Calculated properties

GaLaRh2 (R-3m) by r2SCAN => absorption of a small sphere in water (400 to 700 nm) 13 μm²/μm³, absorption of a small sphere in water (700 to 1350 nm) 4.8 μm²/μm³
La8PtCu2 (C2/m) by r2SCAN => plasma frequency 2.45 eV, rms Fermi velocity 2.83 ×10⁵ m/s, resistivity times mean free path 24.8 ×10⁻¹⁶ Ω m², lowest plasma frequency 1.95 eV, highest plasma frequency 2.82 eV, resistivity times mean free path along best axis 19.0 ×10⁻¹⁶ Ω m²
Ga4SrTe7 (Pmn21) by r2SCAN+rVV10 => electrons per atom (filled shells, Ga 4s) 1.1, band centre from the valence band top (filled shells, Ga 4s) -6.86 eV, electrons per atom (filled shells, Ga 4p) 1.9, electrons per atom (filled shells, Te 5s) 1.7, band centre from the valence band top (filled shells, Te 5s) -10.62 eV, electrons per atom (filled shells, Te 5p) 4.4
Ba3S2Se (C2/c) by r2SCAN+rVV10 => volume 33.8 Å³/atom
La5RhSi2 (Pnma) by r2SCAN => mean Bader basin volume (La) 25.8 Å³, mean Bader basin volume (Rh) 31.6 Å³, mean Bader basin volume (Si) 35.2 Å³
CrNiO6Sb (P42nm) by r2SCAN+U shifted to the HSE06 gap => calculated onset above band gap 0.10 eV, onset of direct absorption at 10 per μm 1.07 eV, direct absorption at 589 nm 29 per μm, efficiency of an ideal solar cell 0.5 μm thick by direct absorption 28.0 %
Ca2MgSb2 (Cmc21) by HSE06 => calculated band gap 1.01 eV
K3NbO8Ti2 (P-3m1) by r2SCAN => distance to the next valence band 0.11 eV
Fe4Sb12Yb skutterudite by r2SCAN => highest NQR line (Sb) 67.8 MHz
CrCu2Rb2S4 (P42/mcm) by r2SCAN => electron density of states mass 0.62 m_e, effective density of conduction states at 300 K 1.2e+19 per cm³, distance to the next conduction band of its spin 0.40 eV, distance to the conduction bottom of the other spin 0.81 eV, hole mass 1.2 m_e, hole density of states mass 0.89 m_e
Mn3O16Sb2Ti3 (P1) by r2SCAN+U => magnetic moment 0.46 μB/atom
Fr2LiPS4 (Fddd) by r2SCAN+rVV10 => mean Bader basin volume (Fr) 43.7 Å³, mean Bader basin volume (Li) 3.4 Å³, mean Bader basin volume (P) 10.2 Å³, mean Bader basin volume (S) 35.3 Å³
FH2Na3 (C2/c) by r2SCAN => mean Bader charge (Na) 0.85 e, mean Bader charge (H) -0.81 e, mean Bader charge (F) -0.92 e
B2BaO13S3 (Pnma) by r2SCAN => field gradient Vzz (Ba) -1.71 ×10²¹ V/m², field gradient's asymmetry (Ba) 0.67, quadrupole coupling size (Ba) 9.79 MHz, highest NQR line (Ba) 5.25 MHz, field gradient Vzz (B) -0.73 ×10²¹ V/m², field gradient's asymmetry (B) 0.32
Al15Ca2Mg2 (R-3m) by r2SCAN => nearest neighbours (Al–Al) 2.72 Å, nearest neighbours (Mg–Al) 2.87 Å, nearest neighbours (Ca–Al) 3.28 Å
CuIn2MnSe4 (I-42m) by r2SCAN+rVV10 => calculated band gap 0.00 eV
Sr2In3Ge (Cm) by r2SCAN => elastic constant (C11) 70.1 GPa, elastic constant (C12) 27.2 GPa, elastic constant (C13) 18.5 GPa, elastic constant (C22) 70.3 GPa, elastic constant (C23) 37.3 GPa, elastic constant (C33) 63.3 GPa
CaZr3N4 (P63/mmc) by r2SCAN => interband ε2 (3 eV) 1.9, interband ε2 (5 eV) 5.0
Ac2At2Pb (R-3m) by r2SCAN+rVV10 => volume 45.9 Å³/atom
C7H16NPSi (P21/m) by r2SCAN+rVV10 shifted to the HSE06 gap => onset of direct absorption at 1 per μm 4.67 eV, calculated onset above band gap 0.90 eV, onset of direct absorption at 10 per μm 4.73 eV, direct absorption at 589 nm 0.00 per μm, efficiency of an ideal solar cell 0.5 μm thick by direct absorption 0.1 %
AlCu2Hf2InNi2 (P-4m2) by r2SCAN => width of hyperbolic range 0.00 eV, mean interband ε2 from 800 to 2500 nm 31
NiSiTa2 (Amm2) by r2SCAN => electrons per atom (filled shells, Ta 5d) 4.1, band centre from the Fermi level (filled shells, Ta 5d) -2.45 eV, electrons per atom (filled shells, Ni 3d) 8.8, band centre from the Fermi level (filled shells, Ni 3d) -2.53 eV, electrons per atom (filled shells, Si 3p) 3.0, band centre from the Fermi level (filled shells, Si 3p) -3.98 eV
tantalum iridium telluride (Cm) by r2SCAN+rVV10 => sunlight absorbed by an opaque piece 60 %, daylight through a 10 nm film 34 %, width of hyperbolic range 0.00 eV, mean interband ε2 from 800 to 2500 nm 9.0
Sc3Pd4In (P4/mmm) by r2SCAN => shear modulus 37.4 GPa, Young's modulus 102 GPa, Poisson ratio 0.36, density 7.93 g/cm³, hydrostatic bulk modulus 124 GPa, universal anisotropy index 0.63
Am3GaO6 (Cmc21) by r2SCAN => formation energy -2.96 eV/atom
Mo2NbSi6 (C222) by r2SCAN => nearest neighbours (Si–Si) 2.53 Å, nearest neighbours (Mo–Si) 2.55 Å, nearest neighbours (Nb–Si) 2.59 Å
Br9Cd2Cs3Pb (P-3m1) by r2SCAN+rVV10 => electrons per atom (filled shells, Cs 5p) 6.0, band centre from the valence band top (filled shells, Cs 5p) -7.29 eV, electrons per atom (filled shells, Pb 6s) 1.9, band centre from the valence band top (filled shells, Pb 6s) -6.52 eV, electrons per atom (filled shells, Pb 6p) 1.4, electrons per atom (filled shells, Cd 4d) 10
Nb2RuAl3 (P63/mmc) by r2SCAN => states at the Fermi level 0.64 per eV per atom
As5AuBa8 (I-4) by r2SCAN+rVV10 => volume 34.9 Å³/atom
GaRhY4 (C2/c) by r2SCAN => nearest neighbours (Y–Rh) 2.77 Å, nearest neighbours (Y–Ga) 3.05 Å
Be2Lu3Si4 (C2/m) by r2SCAN => volume 16.5 Å³/atom
Cu3Ni2Sr (P6/mmm) by r2SCAN => wavelength (dip in reflectance) 560 nm, reflectance (dip in reflectance) 48 %